First-principles data

Within vdW-DF-cx, IrRh (P4/mmm, No. 123) (-2.25% biaxial strain parallel to (001), zero out-of-plane strain) (remark: without LO-TO splitting) is found to have an ω_max(Γ) of 245 cm⁻¹.
Fe3Cu7Sn3 (P63, No. 173) was studied in DFT (PBE), where its net magnetization equals 0.0 Bohr magnetons per atom.
TiMoAlC (P-3m1) (+1% biaxial strain in the (0001) plane) was studied in DFT (PBEsol), where its N(E) within ~0.2 eV of EF equals 0.299 states/eV per atom, its strain-induced change in total energy equals 2.535 meV/atom and its mean in-plane stress (negative in compression) equals 3.196 GPa.
Within DFT (PBEsol), Sn5Se4Te (I-4m2, No. 119) is found to have a calculated density of 6.111 g/cm3, an average distance from each atom to its closest neighbor of 2.841 Å, a lattice parameter a of 5.418 Å, a lattice parameter c of 19.20 Å and an average nearest-neighbor distance at the 4-coordinate Sn site of 2.885 Å.
CoPtNi (Imm2, No. 44) was studied in DFT-LDA, where its calculated electronic band gap equals 0.0 eV.
HgZn7Te8 (Pm, No. 6) (biaxial ε∥ = +1.5%, (010) plane) was studied in PBE0@PBE, where its calculated Eg^dir equals 2.155 eV.
Within DFT (PBEsol), LiTaF3 (P63/mmc) is found to have a frequency of the lowest Γ-point optical mode (negative values denote imaginary frequencies) of -123.9 cm⁻¹.
Hg5S4Te (I-4m2) was studied in r2SCAN0, where its calculated electronic band gap equals 0.6 eV.